Calculated properties

the Al–O bond-breaking step in the wet etching of Al2O3 (modeled by the Al(OH)2(H2O)-OAl(OH)2(H2O) cluster) by aqueous HO2⁻ with retention of the etchant's O–O bond (3 extra explicit H2O, [etchant] = 1 M, incoming ligand coordinates to the metal first) was studied in ωB97M-V/C-PCM//B3LYP-D4 (remark: this method missed its lab check; includes the metal's uptake of water; the metal may hold too few waters; forms with a further bridge, which can be much lower, were left out), where its free energy of the Al–O bond-breaking transition state TS4 relative to the isolated reactants at 25 °C equals -41.3 kJ mol⁻¹ and its ΔG of the product complex vs. separated reactants (25 °C) equals -61.7 kJ mol⁻¹.

Within DLPNO-CCSD(T)/CBS//B3LYP-D4 plus ωB97M-V/SMD solvation, the aqueous oxidation of the In-P bond of In(OH)2(H2O)-PH2 (a cluster model of InP) by H2O2 (3 further explicit waters, etchant at 1 mol/L, multistep oxidation) (remark: this method missed its lab check; includes the metal's uptake of water; the metal may hold too few waters) is found to have a G(TS4) − G(separated reactants) at 25 °C (TS4 involving 2 H transfers) of -289.1 kJ mol⁻¹, a Gibbs energy of the fourth intermediate relative to the separated reactants (with the bond whole and a new group other than water on the metal after the oxidant has split, 25 °C) of -293.3 kJ/mol and a Gibbs free energy of the fifth transition state (In–P bond cleavage) relative to the separated reactants at 25 °C of -289.8 kJ mol⁻¹.

cleavage of SiH2(NH2)-SiH3 at its Si-Si bond by HF in water, as a cluster model for silicon-rich nitride (microsolvated by 3 extra waters, 1 mol/L etchant, associative route) was studied in DLPNO-CCSD(T)/CBS//B3LYP-D4 plus ωB97M-V/SMD solvation (remark: this method missed its lab check; in ωB97M-V/SMD it lies below a neighboring minimum, so is no barrier from that side), where its G(TS4) − G(separated reactants) at 25 °C (TS4 involving 2 H transfers) equals 34.0 kJ mol⁻¹.

aqueous-phase scission of the silicon–oxygen bond in Si(OH)2F-OSi(OH)3 (a molecular model for SiO2) by HF (microsolvated with 1 extra H2O, 1 mol·L⁻¹ etchant, associative (via adduct)) was studied in r2SCAN-D4/SMD//B3LYP-D4 (remark: this method missed its lab check), where its free energy of the Si–O bond-breaking transition state TS4 relative to the isolated reactants at 25 °C equals 31.2 kJ mol⁻¹ and its ΔG of the product complex vs. separated reactants (25 °C) equals 5.4 kJ mol⁻¹.

hydrolytic cleavage of the silicon–oxygen bond of the SiO2 model compound Si(OSiH3)F2-OSiH3 facilitated by aqueous H3PO4 (microsolvated by 3 extra waters, 1 mol/L etchant, associative route) was studied in ωB97M-V/SMD//B3LYP-D4 (remark: this method missed its lab check), where its free energy of the Si–O bond-breaking transition state TS4 relative to the isolated reactants at 25 °C equals 55.7 kJ mol⁻¹.